Calculated properties

Compound; Symmetry; Case; Functional; Remark; Result
Cu2O5Y2(100) surface; C2/m; d_slab = 17.2 Å; MACE-MPA-0 (machine-learned potential); -; specific surface energy 0.65 J m-2
In2Al2NAs3; Amm2; Cd substituting for In (next to 2 As and 2 N), 25% Cd; r²SCAN; -; density of states within about 0.4 eV of the Fermi energy 0.240 states/eV per atom
Br6CaRb4; R-3c; -; r²SCAN; -; "unit-cell edge length a 13.24 Å; cell length c 16.49 Å"
Al2BGa4P7; R3m; neutral B-on-P antisite defect (BP) (site 1 of 7), 56-atom supercell, referenced to the pure elements; SOGGA; doubtful; formation energy E_f 2.42 eV